Simulation summary

Within PBEsol on HSE06 geometries, P on Si's site next to Ti on Hf's site in HfSiO4 in I41/amd (charge -3, spin 1, about C1 symmetry, nucleus: P with 3 O at 1.56 to 1.60 Å and 1 Si at 2.33 Å, part of the defect, 2.88 Å from the atom with the most spin) (remark: the isotropic part lacks core polarization; in a test radical the isotropic part was over 25% off the all-electron value) is found to have an isotropic ³¹P hyperfine coupling a of 0.65 MHz and an axial ³¹P hyperfine coupling b (A∥ = a + 2b) of 2.14 MHz.
Within PBEsol on HSE06 geometries, phosphorus incorporated on the silicon sublattice paired with aluminum incorporated on the silicon sublattice (P_Si–Al_Si) in Si2N2O in Cmc2_1, orthorhombic (charge +1, spin 1/2, about C1 symmetry, nucleus: P with 1 O at 1.52 Å and 3 N at 1.64 to 1.65 Å, part of the defect, 4.05 Å from the atom with the most spin) (remark: the isotropic part lacks core polarization; in a test radical the isotropic part was over 25% off the all-electron value) is found to have an isotropic ³¹P hyperfine coupling a of -0.96 MHz and an axial ³¹P hyperfine coupling b (A∥ = a + 2b) of 0.24 MHz.
Within DD-PBE0 on HSE06 geometries, Mg on Ga's site next to Zn on Ga's site in zinc-blende GaP in F-43m (charge -1, spin 1/2, about Cs symmetry, nucleus: P with 3 Ga at 2.34 to 2.36 Å and 1 Zn at 2.40 Å, 3.68 Å from the atom with the most spin) (remark: probably depends on the cell's size; the isotropic part lacks core polarization) is found to have an isotropic ³¹P hyperfine coupling a of 69.9 MHz and an axial ³¹P hyperfine coupling b (A∥ = a + 2b) of 48.1 MHz.
Within DD-PBE0 on HSE06 geometries, phosphorus incorporated on the nitrogen sublattice paired with manganese incorporated on the gallium sublattice (P_N–Mn_Ga) in GaN (charge 0, spin 2, about C3v symmetry, nucleus: P with 1 Mn at 2.24 Å and 3 Ga at 2.24 Å, part of the defect, 2.24 Å from the atom with the most spin) (remark: the isotropic part lacks core polarization) is found to have an isotropic ³¹P hyperfine coupling a of -57.7 MHz and an axial ³¹P hyperfine coupling b (A∥ = a + 2b) of -16.4 MHz.
A vacancy on the phosphorus sublattice paired with sulfur incorporated on the phosphorus sublattice (V_P–S_P) in InP (charge +1, spin 1/2, about C1 symmetry, nucleus: P with 4 In at 2.54 to 2.58 Å, 6.43 Å from the atom with the most spin) was studied in HSE06 hybrid DFT (remark: this charge is never the stable one; the isotropic part lacks core polarization), where its isotropic ³¹P hyperfine coupling a equals 129 MHz and its axial ³¹P hyperfine coupling b (A∥ = a + 2b) equals 15.9 MHz.
Within HSE06 hybrid DFT, phosphorus incorporated on the carbon sublattice paired with magnesium incorporated on the silicon sublattice (P_C–Mg_Si) in 4H-SiC (4H polytype, charge +2, spin 3/2, on the quasi-cubic site of C and the quasi-cubic site of Si, about C3v symmetry, nucleus: P with 3 Si at 2.17 Å and 1 Mg at 2.39 Å, part of the defect, 3.18 Å from the atom with the most spin) (remark: the isotropic part lacks core polarization) is found to have an isotropic ³¹P hyperfine coupling a of 136 MHz and an axial ³¹P hyperfine coupling b (A∥ = a + 2b) of 26.2 MHz.